HSE06 predicts that the (100) surface of HfTi4MoN6 (space group C2/m) (9.1 Å film) has a workfunction of 3.38 eV.

PBEsol predicts that a neutral C vacancy in NpB2C (space group R-3m) (24-atom cell) has a DOS near EF (about ±0.4 eV) of 1.258 states/eV per atom, a degree of spin polarisation around EF of 70.78 %, a net spin magnetisation per cell of 18.24 μB and a largest on-site spin moment of 2.756 μB.

TASK predicts that a (010) film of BiSb3Te6 (about 8 Å thick (on the ordered crystal's own axes), with Se for the outermost Te) has an E_vac − E_VBM of 4.92 eV.

MS-B86bl predicts that LiSbSe2 (space group I41/amd) has an E_form of -0.61 eV/atom.

r²SCAN+SOC gives a (010)-oriented surface of ordered In0.5Ga0.5P (space group Cm) (t_film = 6.0 Å) a conduction band minimum below the vacuum level of 4.69 eV.

rev-vdW-DF2 gives neutral antisite Mo on the W sublattice (Mo_W) (next to 6 Te) in W3MoS6Te2 (space group P-6m2) (36-site supercell) a calculated E_gap (HOMO-LUMO) of 0.025 eV.

r2SCAN gives the (100) surface of BaMgAgGe2 (space group I-4m2) (4.5 Å film) an average distance from each atom to its closest neighbor of 2.729 angstrom, a film thickness (nucleus to nucleus) of 3.286 angstrom and a shortest interatomic distance of 2.457 angstrom.

r2SCAN gives Hf6Zr2CN7 (space group Pmmm) a DOS near EF (about ±0.4 eV) of 0.268 states/eV per atom.

r²SCAN+rVV10 predicts that Pb substituting for Zr (site 3 of 3) in ZrNbCN (space group P3m1) (1 in 12) has a DOS near EF (about ±0.4 eV) of 0.273 states/eV per atom.

PBEsol gives Al4Te5S (space group Cm) a volume of 31.7 Å³ per atom.

PBEsol gives a (010)-oriented surface of Sr3ZnIn (space group Cmcm) (t_film = 10.8 Å) a DOS near EF (about ±0.2 eV) of 0.700 states/eV per atom.

PBEsol predicts that a neutral Si vacancy in MnFeSi2 (space group P4/mmm) (32-atom cell, from the pure elements) has a defect formation enthalpy ΔHf of 2.58 eV.

LDA gives LuCo2Ge2 (space group I4/mmm) (remark: doubtful: it includes the strain energy of another functional's geometry) an E_form of -0.66 eV/atom.

r2SCAN gives the (100) surface of SrInN (space group P4/nmm) (3.8 Å film) a surface energy σ of 0.69 J m-2.

r²SCAN+D4 gives a 2D sheet of As (space group P-3m1) (1 monolayer) a conduction band minimum below the vacuum level of 3.74 eV.

r²SCAN+D3(BJ) gives Zr3VS8 (space group R-3m) an a-axis length of 7.175 angstrom, a lattice constant c of 17.81 angstrom, a calculated density of 3.646 g cm⁻³, an average distance from each atom to its closest neighbor of 2.472 angstrom and an average interlayer distance d of 5.935 angstrom.